| Crystal | Case | Theory | Remark | Ca–O distance (attacked atom to leaving atom) [angstrom] | r(Ca_attacked–O_molecule) [angstrom] | Distance of the transferred hydrogen atom from the molecule's oxygen atom [angstrom] | Separation between the departing oxygen and the hydrogen being transferred [angstrom] |
|---|---|---|---|---|---|---|---|
| vitreous CaMgSi2O6 | reaction Ca-O + H2O → Ca-OH + H-O of one molecule with one Ca-O bond, at one 2.36 Å bond picked as typical, with the attacked Ca bonded to 6 O, and the leaving O to 1 Si, 1 Mg and 1 Ca at angles of 104° and 129° to the bond, in the product | r2SCAN+rVV10 | a learned potential made the glass; other bonds change too; the attacked bond doesn't fully break | 2.67 | 2.39 | 3.12 | 1.01 |